{"formula": "Mg2TiGeO6", "sg": "R3", "xc": "r²SCAN", "remark": "doubtful: it includes the strain energy of another functional's geometry", "enthalpy of mixing ΔH_mix from the R32 end members MgGeO3 and MgTiO3 [meV per atom]": 4.257}